Calculated properties

| crystal | symmetry | theory | result | experiment |
|---|---|---|---|---|
| tetragonal Mg2LaPt2 | No. 139 | DFT (LDA) | density of states within about 0.2 eV of the Fermi level 0.448 states/eV per atom | - |
| In2Ga2P3Bi | R3m | hybrid DFT (HSE06) | density of states within about 0.2 eV of the Fermi level 0.034 states/eV per atom | - |
| orthorhombic La2O3 | No. 62 | DFT (r2SCAN) | lattice constant a 6.304 Å; lattice constant b 3.600 Å; lattice constant c 13.96 Å; density 6.829 g/cm³; mean distance to the nearest neighbour 2.419 Å; mean distance from La to its 6 nearest neighbours 2.500 Å | La2O3 (P-3m1): density 6.51 g/cm³ (approximate) |
| In4SiGe3P4 | Cm | PET-MAD-S 1.6 (machine-learned potential) | bulk modulus 64 GPa | - |